DFT results

[DFT-r2SCAN] TiHfCN (space group R3m), Zr atom occupying a Hf lattice site (Zr_Hf), 1 in 7: lattice parameter a = 3.147 Å, unit-cell edge length c = 15.39 Å, average nearest-neighbor distance at the 6-coordinate dopant site = 2.275 Å, relative variation of the volume per atom = 0.370 %
[DFT-PBE] Ti6BSn2 (space group P-62m), Sb atom occupying a Sn lattice site (Sb_Sn), 1 in 6: lattice parameter a = 7.141 Å, unit-cell edge length c = 3.454 Å, average nearest-neighbor distance at the 9-coordinate dopant site = 2.844 Å, relative variation of the volume per atom = -0.270 %
[DFT-PBE] CoNiSi2 (space group P2_1): lattice parameter a = 4.460 Å, length of lattice vector b = 4.467 Å, unit-cell edge length c = 4.469 Å
[DFT-PBEsol] W2GeSi3 (space group Cmmm): lattice parameter a = 6.462 Å, length of lattice vector b = 15.81 Å, unit-cell edge length c = 3.228 Å
[DFT-PBEsol] Cd2ZnSTe2 (space group P3m1): lattice parameter a = 4.321 Å, unit-cell edge length c = 10.62 Å, density = 5.586 g cm⁻³, mean distance to the closest neighbouring atom = 2.579 Å, separation of the closest pair of atoms = 2.509 Å
[DFT-PBEsol] KLaRu2O6 (space group Amm2), Sb substituting for Ru, 1 in 6: lattice parameter a = 7.449 Å, length of lattice vector b = 3.200 Å, unit-cell edge length c = 10.25 Å, average nearest-neighbor distance at the 6-coordinate dopant site = 2.026 Å, relative variation of the volume per atom = 1.846 %
[PBE+D3(BJ)] HfSnS4 (space group C2/m): lattice parameter a = 13.12 Å, length of lattice vector b = 3.627 Å, unit-cell edge length c = 6.364 Å, density = 5.276 g cm⁻³, mean distance to the closest neighbouring atom = 2.551 Å, conventional unit-cell parameter β = 117.8 degrees
[DFT-PBE] Pt4NiSi5 (space group P3m1): lattice parameter a = 3.784 Å, unit-cell edge length c = 12.91 Å
[DFT-PBEsol] HfZrC2 (space group R-3m): lattice parameter a = 3.280 Å, unit-cell edge length c = 16.07 Å
[DFT-PBEsol] LaCu2Si2 (space group I4/mmm): lattice parameter a = 4.104 Å, unit-cell edge length c = 9.854 Å, density = 6.447 g cm⁻³, mean distance to the closest neighbouring atom = 2.553 Å, separation of the closest pair of atoms = 2.405 Å; vs lab value: a = 4.152, c = 9.932 Å (ThCr2Si2 type, powder, 300 K, X-ray diffraction)
[DFT-PBEsol] SrTiO3 (space group Pm): lattice parameter a = 3.896 Å, length of lattice vector b = 3.888 Å, unit-cell edge length c = 3.897 Å
[DFT-PBEsol] ZrTaB4 (space group P6/mmm): lattice parameter a = 3.119 Å, unit-cell edge length c = 6.782 Å
[DFT-PBE] Al2NP (space group P3m1), Ge atom occupying an Al lattice site (Ge_Al) (3-fold site), 1 in 18: lattice parameter a = 3.506 Å, unit-cell edge length c = 5.835 Å, average nearest-neighbor distance at the 3-coordinate dopant site = 2.452 Å, relative variation of the volume per atom = 1.821 %
[DFT-PBE] Na2BrF (space group P4/mmm), Cl atom occupying a Br lattice site (Cl_Br), 1 in 8: lattice parameter a = 3.913 Å, unit-cell edge length c = 5.463 Å, average nearest-neighbor distance at the 6-coordinate dopant site = 2.687 Å, relative variation of the volume per atom = -1.587 %
[DFT-PBE] SiGe5N8 (space group I-4), Ga atom occupying a Ge lattice site (Ga_Ge) (site 2 of 2), 20% Ga: lattice parameter a = 6.841 Å, unit-cell edge length c = 6.869 Å, average nearest-neighbor distance at the 4-coordinate dopant site = 1.895 Å, relative variation of the volume per atom = 1.822 %
[DFT-PBEsol] RuCoAl2 (space group I4/mmm), Pt substituting for Ru, 25% Pt: lattice parameter a = 4.123 Å, unit-cell edge length c = 11.66 Å, average nearest-neighbor distance at the 8-coordinate dopant site = 2.573 Å, relative variation of the volume per atom = 0.797 %